| compound | symmetry | case | theory | remark | result |
|---|---|---|---|---|---|
| LiCl | P63mc, No. 186 | - | GGA-PBE | - | lowest q = 0 optical phonon frequency ν_opt (minus sign if imaginary) 73.57 1/cm |
| CaCdF4 | P4/mmm | -1.6% biaxial strain in the (100) plane | LDA | doubtful | lowest q = 0 optical phonon frequency ν_opt (minus sign if imaginary) 145.9 1/cm |
| CdF2 | - | isolated sheet | PET-OMat-S (machine-learned potential) | - | lowest q = 0 optical phonon frequency ν_opt (minus sign if imaginary) 235.0 1/cm |
| Fe3Mn3Ge2 | R-3m, No. 166 | - | SevenNet-l3i5 (machine-learned potential) | - | lowest q = 0 optical phonon frequency ν_opt (minus sign if imaginary) 84.13 1/cm |
| InPdLi2 | F-43m, No. 216 | - | r2SCAN+rVV10 | doubtful | lowest q = 0 optical phonon frequency ν_opt (minus sign if imaginary) 142.1 1/cm |
| LaCd2Ge2 | P-3m1 | - | PET-OMat-S (machine-learned potential) | - | lowest q = 0 optical phonon frequency ν_opt (minus sign if imaginary) 56.39 1/cm |
| In2PSb | P3m1 | - | GGA-PBE | - | lowest q = 0 optical phonon frequency ν_opt (minus sign if imaginary) 37.79 1/cm |
| Sc2YLaO6 | P-3m1, No. 164 | - | MACE-MPA-0 (machine-learned potential) | - | lowest q = 0 optical phonon frequency ν_opt (minus sign if imaginary) 81.03 1/cm |
| scacchite (MnCl2) | R-3m, No. 166 | - | LDA | not the ground state | lowest q = 0 optical phonon frequency ν_opt (minus sign if imaginary) 151.1 1/cm |
| GaIn3Sb2P2 | Cmm2, No. 35 | at p = 1 GPa | GGA-PBEsol | - | lowest q = 0 optical phonon frequency ν_opt (minus sign if imaginary) 43.24 1/cm |
| CuNiCo | P3m1, No. 156 | - | PET-OMat-S (machine-learned potential) | - | lowest q = 0 optical phonon frequency ν_opt (minus sign if imaginary) 108.0 1/cm |
| ordered Ge0.375Si0.625 | Cmm2, No. 35 | at p = 6 GPa | CHGNet 0.3.0 (machine-learned potential) | - | lowest q = 0 optical phonon frequency ν_opt (minus sign if imaginary) 57.73 1/cm |
| alpha-YbH2 | - | under uniaxial strain of +2% in the [100] direction | GGA-PBEsol | - | lowest q = 0 optical phonon frequency ν_opt (minus sign if imaginary) 71.75 1/cm; relative permittivity εr (electronic contribution, averaged over directions) 4.760 |
| AlCoIr2 | P3m1, No. 156 | - | PET-OMat-S (machine-learned potential) | - | lowest q = 0 optical phonon frequency ν_opt (minus sign if imaginary) 82.55 1/cm |
| GaSb | - | isolated sheet | PET-MAD-S 1.6 (machine-learned potential) | - | lowest q = 0 optical phonon frequency ν_opt (minus sign if imaginary) 39.94 1/cm |
| Ni3CoFe4 | P4mm, No. 99 | - | PET-OMat-S (machine-learned potential) | - | lowest q = 0 optical phonon frequency ν_opt (minus sign if imaginary) 60.22 1/cm |
| tetragonal TiH2 | - | under biaxial strain of +1.6% in the (001) plane | GGA-PBEsol | - | lowest q = 0 optical phonon frequency ν_opt (minus sign if imaginary) 1117 1/cm |
| Cu3In | Pm-3m | - | GGA-PBEsol | - | lowest q = 0 optical phonon frequency ν_opt (minus sign if imaginary) 113.5 1/cm |
| AlBSb2 | R3m | - | MACE-MPA-0 (machine-learned potential) | - | lowest q = 0 optical phonon frequency ν_opt (minus sign if imaginary) 64.31 1/cm |
| Ru2YSi2 | I4/mmm, No. 139 | at p = 8 GPa | PET-OMat-S (machine-learned potential) | - | lowest q = 0 optical phonon frequency ν_opt (minus sign if imaginary) 150.1 1/cm |
| InS | C2/m, No. 12 | under biaxial strain of -0.5% in the (001) plane | PBE+D3(BJ) | - | lowest q = 0 optical phonon frequency ν_opt (minus sign if imaginary) 54.68 1/cm |
| L12 Cu3Ag | Pm-3m | +2% biaxial strain in the (001) plane, other dimensions held | PET-OMat-S (machine-learned potential) | - | lowest q = 0 optical phonon frequency ν_opt (minus sign if imaginary) 106.4 1/cm |
| Hf2Zr2C3N | R3m | - | MACE-MPA-0 (machine-learned potential) | - | lowest q = 0 optical phonon frequency ν_opt (minus sign if imaginary) 92.73 1/cm |
| BiNdNa2Sb | P4/nmm, No. 129 | - | PET-OMat-S (machine-learned potential) | - | lowest q = 0 optical phonon frequency ν_opt (minus sign if imaginary) -32.47 1/cm |
| HfTe2 | P-3m1 | -1.5% uniaxial strain along [1-100] | optB88-vdW | - | lowest q = 0 optical phonon frequency ν_opt (minus sign if imaginary) 77.55 1/cm |
| ordered TlCl0.5I0.5 | Amm2, No. 38 | under uniaxial strain of -3% in the [100] direction | MACE-MPA-0 (machine-learned potential) | - | lowest q = 0 optical phonon frequency ν_opt (minus sign if imaginary) -31.99 1/cm |
| ordered Mg0.5Zn0.5O | R3m, No. 160 | under biaxial strain of -1.5% in the (10-10) plane | rigid-ion Morse (force field) | - | lowest q = 0 optical phonon frequency ν_opt (minus sign if imaginary) 105.0 1/cm |
| ordered PbS0.75Se0.25 | R-3m, No. 166 | under uniaxial strain of -2.4% in the [0001] direction | GGA-PBE | - | lowest q = 0 optical phonon frequency ν_opt (minus sign if imaginary) 28.62 1/cm |
| Ge2ZrTiO6 | P4/mmm, No. 123 | - | SevenNet-l3i5 (machine-learned potential) | - | lowest q = 0 optical phonon frequency ν_opt (minus sign if imaginary) -278.2 1/cm |
| Ni2NCl | P-4m2, No. 115 | - | PET-OMat-S (machine-learned potential) | - | lowest q = 0 optical phonon frequency ν_opt (minus sign if imaginary) 118.5 1/cm |
| GaCd2CuS4 | I-42m, No. 121 | -3.6% biaxial strain in (100), no Poisson relaxation | GGA-PBE | - | lowest q = 0 optical phonon frequency ν_opt (minus sign if imaginary) 53.60 1/cm |
| ReMoS4 | - | isolated sheet, biaxial in-plane strain ε = +1% | PET-OMAD-S (machine-learned potential) | - | lowest q = 0 optical phonon frequency ν_opt (minus sign if imaginary) 103.3 1/cm |